Calculated properties

* AgCuMn₂Sb₂ in P-4m2, ε_biax = -0.75% in the (001) plane: MACE-MPA-0 (machine-learned potential) strain energy 0.456 meV atom⁻¹, mean in-plane stress σ∥ (positive = tensile) -0.529 GPa
* Mg₃CdO₄ in Pm-3m, (001)-plane biaxial strain: +2%, cell clamped out of plane: r²SCAN strain energy 8.570 meV atom⁻¹, mean in-plane stress σ∥ (positive = tensile) 6.649 GPa
* CdHgSTe in R3m, +1.5% biaxial strain in the (0001) plane: GGA-PBE strain energy 2.842 meV atom⁻¹, mean in-plane stress σ∥ (positive = tensile) 0.951 GPa
* cubic aluminum arsenide, (001)-plane biaxial strain: -4.5%, cell clamped out of plane: GGA-PBEsol strain energy 52.03 meV atom⁻¹, mean in-plane stress σ∥ (positive = tensile) -8.854 GPa
* Ni7Au in P4/mmm, -4.5% biaxial strain in the (001) plane: GGA-PBE (remark: doubtful) strain energy 34.89 meV atom⁻¹
* Ni₂Cu₃ in C2/m, ε_biax = -0.75% in the (100) plane: GGA-PBEsol strain energy 1.311 meV atom⁻¹, mean in-plane stress σ∥ (positive = tensile) -2.424 GPa
* HfNb₅N₆ in C2/m, uniaxial strain ε = +1.5% along [100]: SevenNet-0 (machine-learned potential) strain energy 1.566 meV atom⁻¹, uniaxial stress (tension positive) 2.999 GPa
* Si2CGe in P-4m2, +2% uniaxial strain along [110], other dimensions held: GGA-PBE strain energy 3.895 meV atom⁻¹, uniaxial stress (tension positive) 4.113 GPa
* Cs2SiF6 in Fm-3m, -1% uniaxial strain along [111]: GGA-PBEsol strain energy 0.163 meV atom⁻¹, uniaxial stress (tension positive) -0.185 GPa
* TiPtSi₂ in Pmn2₁, (001)-plane biaxial strain: +1.5%, cell clamped out of plane: SevenNet-l3i5 (machine-learned potential) strain energy 5.841 meV atom⁻¹, mean in-plane stress σ∥ (positive = tensile) 3.975 GPa
* Co2PdNi2 in R-3m, +2% biaxial strain in the (0001) plane, other dimensions held: EAM (force field) strain energy 10.70 meV atom⁻¹, mean in-plane stress σ∥ (positive = tensile) 6.770 GPa
* Sr2TiRuO6 in P4/mmm, +0.75% biaxial strain in the (001) plane: PET-OMAD-S (machine-learned potential) strain energy 1.376 meV atom⁻¹, mean in-plane stress σ∥ (positive = tensile) 2.470 GPa
* Zr₂TiGeO₈ in Cm, ε_biax = +1% in the (100) plane: GGA-PBEsol strain energy 1.574 meV atom⁻¹, mean in-plane stress σ∥ (positive = tensile) 1.987 GPa
* cubic perovskite cesium cadmium chloride, ε_biax = +3% in the (001) plane: PET-OMAD-S+D3(BJ) (machine-learned potential) strain energy 11.29 meV atom⁻¹, mean in-plane stress σ∥ (positive = tensile) 2.030 GPa
* W₂MoSi₆ in C222, ε_biax = -1% in the (010) plane: GGA-PBEsol strain energy 4.565 meV atom⁻¹, mean in-plane stress σ∥ (positive = tensile) -5.483 GPa
* Li7VAs4 in C2/c, +2.4% shear strain between [100] and [010]: PET-MAD-S 1.6 (machine-learned potential) strain energy 0.849 meV atom⁻¹, shear stress σs 0.643 GPa
* CdZnSeTe in Pm, ε_biax = +1% in the (001) plane: Stillinger-Weber (force field) strain energy 1.677 meV atom⁻¹, mean in-plane stress σ∥ (positive = tensile) 0.950 GPa
* GaAlP₂ in R3m, ε_biax = -1.5% in the (0001) plane: GGA-PBE strain energy 5.172 meV atom⁻¹, mean in-plane stress σ∥ (positive = tensile) -2.673 GPa
* Co₃Pd in Imm2, (010)-plane biaxial strain: -3.6%, cell clamped out of plane: PET-OMat-S (machine-learned potential) strain energy 34.70 meV atom⁻¹, mean in-plane stress σ∥ (positive = tensile) -11.95 GPa
* InSc2AlO6 in R3, +1.5% biaxial strain in the (0001) plane, other dimensions held: HSE (remark: doubtful: it includes the strain energy of another functional's geometry) strain energy -7.644 meV atom⁻¹
* BaMnPAs in I4/mmm, ε_biax = +0.8% in the (110) plane: PET-OMat-S (machine-learned potential) strain energy 1.301 meV atom⁻¹, mean in-plane stress σ∥ (positive = tensile) 1.133 GPa
* HZO (HfZrO₄) in P-4m2, ε_biax = +3% in the (100) plane: WC strain energy 16.97 meV atom⁻¹, mean in-plane stress σ∥ (positive = tensile) 7.459 GPa
* sodium tellurite (Na₂TeO₃) in Pma2, uniaxial strain ε = +0.75% along [100]: GGA-PBE (remark: doubtful: it includes the strain energy of another functional's geometry) strain energy -0.448 meV atom⁻¹
* Ti2InN in P63/mmc, +1.5% uniaxial strain along [0001]: PET-OMAD-S (machine-learned potential) strain energy 1.566 meV atom⁻¹, uniaxial stress (tension positive) 2.579 GPa